When Ti₂Pt₃Zn₂ in #166 is calculated with optB88-vdW, the electronic density of states near the Fermi level (within about 0.2 eV) is 0.561 states/eV per atom.

We ran HSE06 on a (100) slab of Pd₅Au₇ (~13 Å thick ({10-12} of the parent hexagonal lattice)) and found that its electronic density of states near the Fermi level (within about 0.2 eV) is 0.300 states/eV per atom.

When TiCoAl in #63 is calculated with LDA, the electronic density of states near the Fermi level (within about 0.2 eV) is 0.752 states/eV per atom.

We ran GAM on the (110) facet of AgCu₂Al in #99 (4.3 Å thick layer) and found that its electronic density of states near the Fermi level (within about 0.2 eV) is 0.557 states/eV per atom.

We ran PBEsol on the (100) facet of Ca₂Ir₂Ga in #71 (8.0 Å thick layer) and found that its electronic density of states near the Fermi level (within about 0.2 eV) is 0.756 states/eV per atom.

We ran TM on the (110) surface of SnSeTe in C2/m (7.6 Å film) and found that its electronic density of states near the Fermi level (within about 0.2 eV) is 0.418 states/eV per atom.

When the (110) facet of Pt₄Au₅ in #139 (18.1 Å thick layer) is calculated with r2SCAN+D3(BJ)-ATM+SOC, the electronic density of states near the Fermi level (within about 0.2 eV) is 0.719 states/eV per atom.

We ran WC on the (100) facet of AuSn₃Sb in #14 (9.6 Å thick layer) and found that its electronic density of states near the Fermi level (within about 0.2 eV) is 0.490 states/eV per atom.

We ran r2SCAN+rVV10 on the (100) facet of Sc₂MnRh₃ in #65 (6.5 Å thick layer) and found that its electronic density of states near the Fermi level (within about 0.2 eV) is 0.497 states/eV per atom, its electron spin polarization in an energy window around E_F is -10.50 % and its maximum local spin moment is 4.362 Bohr magnetons.

When the (010) surface of Fe2Pt2Pd5 in C2/m (5.7 Å film) is calculated with r2SCAN, the electronic density of states near the Fermi level (within about 0.2 eV) is 0.820 states/eV per atom, the electron spin polarization in an energy window around E_F is -39.82 % and the maximum local spin moment is 3.599 Bohr magnetons.

We ran r2SCAN+SOC on Sc4BBrCl4 in C2/m and found that its electronic density of states near the Fermi level (within about 0.2 eV) is 0.420 states/eV per atom.

When a (110) slab of Ta₃NbMn₂ (t_film ≈ 9 Å, surface ∥ parent {110}_cubic) is calculated with r2SCAN, the electronic density of states near the Fermi level (within about 0.2 eV) is 0.944 states/eV per atom.